First-principles data

GAM run on BaSi4O9 (P-6c2), Sb_{Si} (6-fold site), 1 in every 8 substituted (remark: doubtful: it includes the strain energy of another functional's geometry) finished: substitutional energy = 4.35 eV
HSE06 run on VSr2N3 (C2/c), Ta_{V}, 1 in every 4 substituted (remark: doubtful: it includes the strain energy of another functional's geometry) finished: substitutional energy = 0.28 eV
LDA run on RuV11 (C2/m), Hf_{V} (site 3 of 5), 1 in every 22 substituted (remark: doubtful: it includes the strain energy of another functional's geometry) finished: substitutional energy = 0.89 eV
rev-vdW-DF2 run on Ta2CS2, substitutional vanadium on the Ta site in a sheet, 1 in every 14 substituted (remark: doubtful: it includes the strain energy of another functional's geometry) finished: substitutional energy = 0.62 eV
PET-MAD-S 1.6 (machine-learned potential) run on VTa3Hf2C6 (P3m1), Ti_{Hf} (site 2 of 2), 1 in every 8 substituted finished: substitutional energy = 0.13 eV
HSE06 run on Zn2Cu2Ca3P4 (P-3m1), Si_{P} (3-fold site), 1 in every 12 substituted (remark: doubtful: it includes the strain energy of another functional's geometry) finished: substitutional energy = 1.88 eV
LDA run on ZnTa3C2 (P6_3/mmc), N_{C}, 1 in every 16 substituted (remark: doubtful: it includes the strain energy of another functional's geometry) finished: substitutional energy = -1.26 eV
optPBE-vdW run on spinel ZnSc2O4, In_{Zn}, 1 in every 4 substituted finished: substitutional energy = 1.37 eV
HSE06 run on scheelite-type BaWO4 (I41/a), Hf substituting for W, 1 in 4 (remark: doubtful: it includes the strain energy of another functional's geometry) finished: substitutional energy = 2.46 eV
LDA run on body-centered tetragonal In, Hg_{In}, 1 in every 32 substituted (remark: doubtful: it includes the strain energy of another functional's geometry) finished: substitutional energy = -0.05 eV
PBEsol run on Al2Ta3C (P4_132), B_{C}, 1 in every 4 substituted finished: substitutional energy = 0.57 eV
SOGGA run on La10Ge3As3 (P-62m), Ga substituting for Ge, 1 in 6 (remark: doubtful: it includes the strain energy of another functional's geometry) finished: substitutional energy = 0.96 eV
HSE06 run on Sr2MnS2F2 (P-4m2), In substituting for Mn, 1 in 4 (remark: doubtful: it includes the strain energy of another functional's geometry) finished: substitutional energy = 2.22 eV
r2SCAN run on BaIrO3 (C2/c), K substituting for Ba (10-fold site), 1 in 6 finished: substitutional energy = 3.17 eV
r2SCAN run on Al3InAu2 (P-4m2), Mg_{In}, 1 in every 4 substituted finished: substitutional energy = -0.47 eV
PBEsol run on RhIr5 (Amm2), Ag_{Rh}, 1 in every 6 substituted finished: substitutional energy = 1.37 eV
SevenNet-l3i5 (machine-learned potential) run on Zr3Hf2C5 (C2/m), O_{C} (next to 4 Hf and 2 Zr), 1 in every 15 substituted finished: substitutional energy = -3.94 eV
optPBE-vdW run on Ba2SrMg (P4/mmm), In substituting for Mg, 1 in 8 (remark: doubtful: it includes the strain energy of another functional's geometry) finished: substitutional energy = -0.89 eV
r2SCAN run on K2CaSnO4 (P2/m), S substituting for O (next to 1 Ca and 2 Sn), 1 in 16 finished: substitutional energy = 2.48 eV
r2SCAN+D3(BJ) run on MoOCl4 (I4), N_{O}, 1 in every 4 substituted finished: substitutional energy = 4.33 eV
SevenNet-0+D3(BJ) (machine-learned potential) run on BaCu6SeTe6 (P2), Sb substituting for Te (site 2 of 4), 1 in 12 finished: substitutional energy = 0.41 eV
PBEsol+D3 run on Al2GaInO6 (R3m), Ge_{Ga}, 1 in every 4 substituted (remark: doubtful: it includes the strain energy of another functional's geometry) finished: substitutional energy = 2.26 eV
r2SCAN+rVV10 run on Au2YMg (P6_3/mmc), In_{Mg}, 1 in every 8 substituted finished: substitutional energy = 0.04 eV
HSE06 run on Nb2Zr3CN4 (Cm), Ti_{Nb} (next to 3 C and 3 N), 1 in every 6 substituted (remark: doubtful: it includes the strain energy of another functional's geometry) finished: substitutional energy = -0.99 eV
PET-OMAD-S (machine-learned potential) run on Al3Ga5As8 (P-4m2), Si_{As} (next to 1 Al and 3 Ga), 1 in every 32 substituted finished: substitutional energy = 1.22 eV
MACE-MPA-0 (machine-learned potential) run on Y3Cu3Sb4 (I-43d), S substituting for Sb, 1 in 16 finished: substitutional energy = -0.21 eV
HSE06 run on Ba2Rh3IrSn4 (P-4m2), Cd substituting for Sn (site 2 of 3), 1 in 16 finished: substitutional energy = 0.69 eV
N12 run on HfPt3La2Ge4 (C222), Sb_{Ge} (site 1 of 3), 1 in every 12 substituted (remark: doubtful: it includes the strain energy of another functional's geometry) finished: substitutional energy = 0.54 eV
PBEsol run on Ga8Ag3Y3 (C2/m), Ti_{Y} (17-fold site), 1 in every 6 substituted finished: substitutional energy = 2.03 eV
MACE-MPA-0 (machine-learned potential) run on Pb3AgLa5 (P6_3/mcm), Ca_{La} (14-fold site), 1 in every 20 substituted finished: substitutional energy = 0.00 eV
PBEsol run on CaCuO2 (P4/mmm), Na substituting for Cu, 1 in 8 finished: substitutional energy = -0.55 eV
PBEsol run on TiSn3S6Se2 (R-3m), Cl substituting for Se, 1 in 4 finished: substitutional energy = -0.99 eV